Computed values

* demicheleite-(Br) (BiSBr) (Pnma), +3.6% uniaxial strain along [010], other dimensions held: r²SCAN+D3(BJ) energy relative to the unstrained cell 6.651 meV/atom, uniaxial stress, positive in tension 2.170 GPa